## rutile tin dioxide [No. 136], zinc-for-tin substitution paired with a niobium-for-tin substitution, charge +1, spin 1, about C1 symmetry, nucleus: O with 2 Sn at 2.20 to 2.21 Å and 1 Zn at 2.22 Å, 2.88 Å from the atom with the most spin
PBEsol on HSE06 geometries results
remark: not a gapped ground state in this method
¹⁷O isotropic hyperfine coupling constant: -10.3 MHz
¹⁷O dipolar hyperfine coupling T (A∥ = a_iso + 2T): -37.0 MHz
¹⁷O NQCC: -4.36 MHz
Voronoi spin population of the atom: 0.562 electrons

## free-standing rock-salt (Fm-3m) AlN(110) slab with 10 cation layers, 2×2 slab, coverage of 5 H2O per 46 Å² on each face
r²SCAN+rVV10 results
remark: not checked against measurements; some molecules are loosely bound and turn easily; sensitive to the arrangement of H; the k-mesh can miss a band edge
average ionization potential of the two surfaces: 2.98 eV
χ (mean of both faces): 0.63 eV
calculated energy gap (counting any surface states): 2.4 eV

## monoclinic β polymorph of Ga2O3 (C2/m) with Ga-site Re doping (site fraction 8.33%, dopant density 3.2×10²¹/cm³), dopants: neutral and periodic, site neighbors: 6 O, lattice: undoped r2SCAN, SOC: off
TASK on r²SCAN geometries results
remark: not checked against measurements
average majority-spin Re d-level energy in the conduction band above the valence-band edge: 7.49 eV
Ed,min − EV for the majority-spin Re d level in the conduction band: 6.67 eV
top of the Re d level in the majority-spin channel of the conduction band above the valence band maximum: 8.31 eV
occupation of the majority-spin Re d level in the conduction band: 0.0 %
percentage of the majority-spin Re d level in the conduction band residing on Re: 39 %

## cubic diamond (carbon), substitutional sulfur, M_tot = 0 μ_B at q = +2, M_tot = 1 μ_B at q = +1
DD-r²SCAN results
remark: such barriers missed their lab check, and real ones can be far lower
Marcus barrier height for hole trapping at the defect with charge +1: 2.18 eV

## Mo(110), with half a layer of O in threefold hollows (2×1), band of the antisymmetric C-H stretch of CH3 bonded to N (3 modes per cell) at the reacting site after the step SiMe3(NMe2) → SiMe3* + NMe2*, 1.1 nm² cell
rev-vdW-DF2 results
remark: the product may have lower forms
average interatomic distance in the bonds that stretch: 1.105 Å

## ZnEt2 adsorbed on β-Si3N4(0001) with 6.0 Si-H and 6.0 NH per nm², coverage 0.67 per nm², intact
r²SCAN+rVV10 results
remark: not checked against measurements
adsorption energy E_ads (negative = exothermic): -0.64 eV

## N diffusion along the Σ13 (320)[001] symmetric tilt grain boundary in fcc Cu
DFT (PBEsol) results
remark: the same calculation in r2SCAN missed its lab check
[001] diffusion activation energy, migration plus any defect formation: 0.70 eV
[2-30] diffusion activation energy, migration plus any defect formation: 1.34 eV
change in diffusion activation energy from bulk to boundary (direction of lowest activation energy): -0.39 eV
minimum Qgb plus segregation energy, relative to lattice diffusion: -1.17 eV

## titanium aluminide (TiAl) [No. 123], L1₀ lattice, sheared in the [1-10] direction on the (111) plane, remaining stresses relaxed
RPBE results
τ_true at shear strain γ = 1.4%: 0.72 GPa
τ_true at shear strain γ = 3.5%: 1.72 GPa
τ_true at shear strain γ = 7%: 3.21 GPa
τ_true at shear strain γ = 10.5%: 4.69 GPa
τ_true at shear strain γ = 14%: 5.96 GPa
τ_true at shear strain γ = 17.5%: 6.81 GPa